{"compound": "molybdenum substituting for tungsten next to one hydrogen adatom in free-standing monolayer 2H-WSe2", "method": "r2SCAN+rVV10", "remark": "the same atoms are lower as another defect; not checked against measurements", "formation energy when neutral (from bcc Mo, H2 gas and bcc W) [eV]": 1.36}
{"compound": "Co on Mo's site in free-standing monolayer 2H-MoS2", "method": "rev-vdW-DF2", "remark": "a lower bound, as the guest's own compounds aren't counted; not checked against measurements", "formation energy when neutral (Mo-rich, with Co from hcp Co) [eV]": 4.04, "formation energy when neutral (S-rich, with Co from hcp Co) [eV]": 1.36}